Q: What does r²SCAN give for Fe2Co2Pd3 (R3m) (+2.4% biaxial strain in the (0001) plane)?
A: The density of electronic states g(E) within roughly 0.2 eV on either side of the Fermi level is 0.572 states/eV per atom, the near-E$_{F}$ spin polarization is -49.84 %, the largest single-site spin moment (m$_{max}$) is 3.208 μ_B, the ΔE vs. the undeformed cell is 13.70 meV per atom and the mean in-plane stress σ$_{∥}$ (positive = tensile) is 6.659 GPa.

Q: What does GW (G₀W₀@r2SCAN) give for C$_{5}$H$_{5}$ClIN (P2$_{1}$/m, no. 11) (-2.25% uniaxial strain along [001], other dimensions held)?
A: The calculated electronic band gap is 4.64 eV.

Q: What does HSE12s give for YCu$_{2}$Sn$_{2}$ (P4/nmm, no. 129)?
A: The density of electronic states g(E) within roughly 0.2 eV on either side of the Fermi level is 0.267 states/eV per atom.

Q: What does LAK give for sodium nickel trifluoride (Pm$\bar{3}$m, no. 221)?
A: The net magnetization is 0.00 μB per atom.
In the lab, NaNiF3 (phase not stated) shows a saturation moment per atom of 0.0118 μB (in a saturating field, 77 K, weak ferromagnetic moment of canted antiferromagnet).

Q: What does HSE06 give for MoSnSe$_{4}$ (Imm2, no. 44)?
A: The largest single-site spin moment (m$_{max}$) is 1.504 μ_B.

Task: estimate the r²SCAN result for Rh2Ni12CuAg (Cmmm).
Answer: heat of formation 0.08 eV atom⁻¹

Q: What does HSE06 give for Y$_{3}$Sb$_{2}$Bi (P$\bar{3}$m1, no. 164) (remark: doubtful: it includes the strain energy of another functional's geometry)?
A: The heat of formation is -1.32 eV atom⁻¹.

Task: estimate the rVV10 result for C12H4I4Se2S4 (P-1).
Answer: volume per atom 17.8 Å^3/atom

Task: estimate the HSE06 result for Pb2SnMg2Se5 (I4mm).
Answer: calculated minimum direct band gap 1.005 eV

Task: estimate the PBEsol+DMFT result for MgIrRuCoC (Pmmm, no. 47).
Answer: maximum dynamically screened moment of a d shell in the paramagnetic state 0.529 μ_B, maximum instantaneous local moment of a d shell 1.507 μ_B and effective mass enhancement 1.573

Q: What does PBEsol give for Sn$_{2}$Zn$_{3}$Te$_{2}$O$_{3}$ (P1, no. 1) (remark: without LO-TO splitting)?
A: The ω$_{max}$(Γ) is 555 cm-1.

Q: What does r2SCAN+rVV10 give for elemental selenium (Cmme, no. 67) (at 4.5 GPa) (remark: doubtful: the cell's symmetry or starting geometry may have kept it from a lower structure)?
A: The calculated electronic band gap is 0.00 eV.
Experimentally, Se (hexagonal, P3121) at ambient pressure has a band gap of 1.74 eV (300 K, direct).

Task: estimate the HSE06 result for Fe2S3N (C2/m) (C2/m order with 50% unlike pairs) (remark: doubtful: it includes the strain energy of another functional's geometry).
Answer: heat of formation 0.02 eV atom⁻¹

Task: estimate the r²SCAN result for Zn4BiSe2Cl (I4/mmm).
Answer: volume per atom 20.5 Å^3/atom

Task: estimate the TASK result for an ultrathin sheet of ordered W$_{0.5}$Mo$_{0.5}$O$_{3}$ (+1.6% biaxial strain in its plane) (remark: doubtful).
Answer: VBM depth below vacuum 8.76 eV

Q: What does LDA+U give for AmBr3 (P63/m)?
A: The volume per atom is 27.3 Å^3/atom.